Computed values

O-vacancy complex with 2 N in place of 2 neighboring O, near the interface between amorphous SiO2 and the amorphous InGaZnO4 beneath it, 0.3 Å deep in a-SiO2, measured from interface 1
functional: r²SCAN
remark: one site in one model; a nearby site is lower; a lower state of another sort isn't counted; involves a charge at which two N have bonded as N2 or its anion; the defect moves or rebonds away from this site; includes a wider rearrangement of the stack; an unsure charge correction; not checked against measurements
passivation reaction energy (negative if exothermic) exchanging atoms with N2 molecules and O2 molecules (Fermi level at mid-gap of amorphous InGaZnO4): 6.30 eV

O-vacancy complex with 2 N in place of 2 neighboring O, near the interface between amorphous Al2O3 and the amorphous InGaZnO4 beneath it, 0.6 Å deep in a-Al2O3, measured from interface 1
functional: r²SCAN
remark: one site in one model; a lower structure may be missing; involves a charge at which two N have bonded as N2 or its anion; includes a wider rearrangement of the stack; an unsure charge correction; not checked against measurements
passivation reaction energy (negative if exothermic) exchanging atoms with N2 molecules and O2 molecules (Fermi level at mid-gap of amorphous InGaZnO4): 5.22 eV